At the HSE06 level, WMoRu3Rh3 in Amm2 shows a formation energy of -0.26 eV per atom.
At the r2SCAN level, Sr2MnSO6 in Fm-3m (remark: not the ground state) shows a formation energy of -2.16 eV per atom.
At the HSE06 level, Mg5CdO6 in P4/mmm (remark: doubtful: it includes the strain energy of another functional's geometry) shows a formation energy of -2.47 eV per atom.
At the HSE06 level, PdCu3 in P63/mmc shows a formation energy of -0.16 eV per atom.
At the PBEsol level, AgCd2GaSe4 in I-4 shows a formation energy of -0.48 eV per atom.
According to SevenNet-l3i5+D3(BJ) (machine-learned potential), LaInCu2O4 in P-3m1 has a formation energy of -1.66 eV per atom.
According to MACE-MPA-0 (machine-learned potential), chalcopyrite AgFeSe2 in I-42d has a formation energy of -0.08 eV per atom.
At the TM level, HfTi2Ir9 in P-3m1 shows a formation energy of -0.73 eV per atom.
According to r2SCAN+SOC, CaHfSb in P4/nmm has a formation energy of -0.79 eV per atom.
According to r2SCAN, Ru3IrGeSi3 in R3 has a formation energy of -0.52 eV per atom.
At the PET-OMat-S (machine-learned potential) level, HfMnAuRh in F-43m shows a formation energy of -0.40 eV per atom.
At the AM05 level, RhCu2Ga in P4/mmm shows a formation energy of -0.33 eV per atom.
At the HSE06 level, NbNi2Si2 in P4/mbm (remark: doubtful: it includes the strain energy of another functional's geometry) shows a formation energy of -0.52 eV per atom.
At the PBEsol level, Zr2VAl3 in R-3m shows a formation energy of -0.41 eV per atom.
According to MACE-MPA-0 (machine-learned potential), Mg2CdZnO4 in Cm has a formation energy of -2.04 eV per atom.
At the optB88-vdW level, Ca2AgGa in P4/mmm shows a formation energy of -0.45 eV per atom.